Calculated properties

[r2SCAN ΔSCF on r2SCAN+rVV10 geometries] clean α-Al₂O₃(0001), surface Al atom (bonded to 3 O, and to C of the adsorbate; 0.4 Å above the adsorbate-free surface's top heavy atom) beside intact adsorbed GaMe3, coverage 0.73 per nm² (remark: its lab check passed, but had no case like this; at best metastable, as a reacted form is lower): Al 2p3/2 binding energy shift relative to the substrate peak = -0.02 eV, initial-state contribution to the substrate-referenced aluminum 2p3/2 binding-energy shift = -0.23 eV, Al 2p3/2 XPS shift due to final-state effects, measured from the substrate's own peak = 0.21 eV
[RPBE ΔSCF on r2SCAN+rVV10 geometries] pristine NiAl (110) facet, surface Al atom (bonded to 6 Ni and 2 Al, and to N of the adsorbate; 0.2 Å above the adsorbate-free surface's top heavy atom; one of 2 alike) beside reacted SiH(NMe2)3 (split into C6H18N3Si (on Al and Ni) and H (on Ni)), coverage 1.08 per nm² (remark: its lab check passed, but had no case like this; other products may be lower): Al 2p3/2 binding energy shift relative to the substrate peak = 0.42 eV
[PBEsol ΔSCF on r2SCAN+rVV10 geometries] pristine RuAl (110) facet, surface Al atom (bonded to 6 Ru and 3 Al, and to 2 C and Ru of the adsorbate; 0.1 Å below the adsorbate-free surface's top heavy atom) beside intact adsorbed tricarbonyl(1,3-cyclohexadiene)ruthenium, coverage 1.00 per nm² (remark: its lab check passed, but had no case like this): Al 2p3/2 binding energy shift relative to the substrate peak = 0.74 eV